Calculated properties

Within RPBE//rev-vdW-DF2, the reaction Al(CH3CH(CH2)CH3)3* + RuCl4* → Al(CH3CH(CH2)CH3)3Cl* + RuCl3* on Al/Ru-terminated RuAl(110) (remark: this method puts whole depositions too far uphill) is found to have an energy change of the surface reaction, each species adsorbed on its own of 0.94 eV. Within HISS, a vacancy on the Al sublattice paired with a Mg-for-Al substitution (VAl–MgAl) in AlN (total magnetic moment 2 μB for q = 0 and 3 μB for q = -1) (remark: the spin is unsure; may be a broken-symmetry spin state; this method missed its lab check) is found to have a (0/-) thermodynamic transition level above the valence band edge of 2.16 eV and a (0/-) thermodynamic transition level below the conduction band edge of 4.46 eV. a lone C ad-atom on Rh(110) was studied in DFT-PBEsol (remark: the same calculation in r2SCAN+rVV10 missed its lab check on barriers), where its lowest hopping diffusion barrier equals 0.840 eV and its second-lowest directional hopping barrier for surface diffusion equals 0.985 eV. Within DFT-HSE06, Cu on Ga's site in zinc-blende GaAs (space group F-43m) (net spin 1 μB at charge -1 and 0 μB at charge -2) (remark: such values missed their lab check) is found to have an E$_{rel}$ (q = -1, from the q = -2 geometry) of 0.09 eV, a Huang-Rhys parameter for charge state -1, from the relaxed geometry of charge state -2 of 6.3, an effective phonon energy at charge -1, -1/-2 configuration coordinate of 13 meV, an E$_{rel}$ (q = -2, from the q = -1 geometry) of 0.10 eV, a Huang-Rhys parameter for charge state -2, from the relaxed geometry of charge state -1 of 6.7 and an effective phonon energy at charge -2, -1/-2 configuration coordinate of 14 meV.